Simulation summary

When the vacancy-boron pair (VN–BAl) in AlN (charge +2, spin 1/2, about Cs symmetry, nucleus: N with 4 Al at 1.84 to 1.91 Å, 1.84 Å from the atom with the most spin, mean of 2 alike) is calculated with DD-PBE0 on HSE06 geometries, the ¹⁴N isotropic hyperfine coupling constant is 6.54 MHz, the dipolar hyperfine coupling T of ¹⁴N (A∥ = A_iso + 2T) is 1.62 MHz, the C_Q(¹⁴N) is 0.35 MHz and the Voronoi spin population of the atom is 0.032 electrons.